AM05 run on Zn2CdS2Se (Cmc2_1) finished: ΔE_f = -0.67 eV atom⁻¹
GGA-PBEsol run on Sc4PSb3 (Cmmm) (remark: without LO-TO splitting) finished: maximum zone-center phonon frequency (no LO-TO splitting) = 271 cm-1
r²SCAN run on Pb2SnGeAs4 (I-4) finished: ΔE_f = 0.05 eV atom⁻¹
HSE run on Zr4AlN3 (Pm-3m) finished: atomic volume = 13.9 Å³ per atom
GGA-PBEsol run on YbNi4Au (F-43m) (remark: doubtful) finished: total magnetic moment per atom = 0.16 Bohr magnetons per atom
HSE06+D3(BJ) run on 2H-VS2 (P63/mmc) finished: atomic volume = 16.3 Å³ per atom
vdW-DF-cx run on In2B3AsBi4 (R3m) (remark: doubtful: it includes the strain energy of another functional's geometry) finished: ΔE_f = 0.51 eV atom⁻¹
HSE run on WS3 (Im-3) finished: calculated band gap = 0.00 eV
r²SCAN run on Y2AuCu3 (P4mm) finished: calculated band gap = 0.00 eV
GGA-PBEsol run on AlTiZnGa (Pmmm) finished: Poisson's ratio (Voigt–Reuss–Hill average) = 0.216, polycrystalline longitudinal sound velocity = 6.187 km/s, polycrystalline transverse sound velocity = 3.722 km/s, Debye temperature from elastic constants = 500.5 K
HSE run on PbZn3SeTe3 (Pmm2) finished: calculated band gap = 1.42 eV
r²SCAN run on α-CaF2, +2% strain along the [110] axis, no transverse cell relaxation finished: energy relative to the unstrained structure = 2.342 meV/atom, axial stress under uniaxial loading (tensile positive) = 2.741 GPa